DFT results

GaN, layered hexagonal, buckling suppressed by constraint, B dopant on 8.33% of cation sites, on a wurtzite-phase (0001) template at +3% epitaxial strain, single quasirandom Ga₄₄B₄N₄₈ supercell; PBEsol (remark: not checked against measurements); energy difference from the wurtzite film, E − E_film(wurtzite) 372.5 meV per formula unit